Computed values

Formula & Space group & Case & Theory & Remark & Result \\
\hline
Mo$_{3}$W$_{2}$S$_{5}$Se$_{5}$ & Cm, no. 8 & - & r2SCAN+D3(BJ) & - & formation enthalpy -0.87 eV atom⁻¹ \\
B2 cobalt aluminide & Pm$\bar{3}$m, no. 221 & Au on the Al site, site fraction 1/16 & MS-PBEl & - & DOS within ~0.4 eV of E$_{F}$ 0.396 states/eV per atom \\
Y2Hf2Ir3 & R-3m & - & MACE-MPA-0 (machine-learned potential) & - & Voigt–Reuss–Hill shear modulus 43.23 GPa; Young's modulus (Voigt–Reuss–Hill average) 112.2 GPa; elastic constant C$_{11}$ 197.1 GPa; elastic constant C$_{12}$ 85.85 GPa; elastic constant C$_{13}$ 75.12 GPa; elastic constant C$_{33}$ 80.15 GPa \\
CoAsS & P213 & - & DSH & - & threshold energy for strong absorption (10 per micrometer) 2.519 eV; optical reflectance for 589 nm light 41.68 %; n at 589 nm 4.643; absorption index k at 589 nm 0.001; n at 193 nm 1.838; absorption index k at 193 nm 2.674 \\
SnCdTlKTe$_{4}$ & I222, no. 23 & (010) surface, 4.2 Å slab & PBEsol & - & surface energy γ 0.22 J/m^2 \\
Sr2Ag2PBi & P3m1 & neutral Ag-on-Bi antisite, 24-atom cell, from the pure elements & HSE06 & doubtful: it includes the strain energy of another functional's geometry & energy of formation 1.97 eV \\
kotulskite (palladium monotelluride) & - & (11$\bar{2}$0) surface, 12.5 Å slab & vdW-DF3-opt1 & - & work function Φ 4.90 eV \\
Co$_{2}$CaSiP & I4mm, no. 107 & (100) surface, 7.6 Å slab & v2-sregTM & - & work function Φ 4.19 eV \\